Computed values

monoclinic hafnium(IV) oxide, As dopant on an O site, O site surrounded by 3 Hf atoms averaging 2.08 Å away, m_tot(q = +1) = 0 μB, m_tot(q = 0) = 1 μB by DD-r²SCAN (remark: it has rearranged away from the named sites; a lower electronic state was found; one charge is never the lowest (negative U); the host also self-traps holes; such values missed their lab check) → vertical emission energy if radiative (hole capture at charge 0) 2.18 eV, vertical photoionization energy (hole release from charge +1) 5.86 eV